DFT results

[r²SCAN] intermetallic Hf3FeRu4 in P4/mmm, No. 123: interband ε_2 at 3 eV = 21, interband ε_2 at 5 eV = 12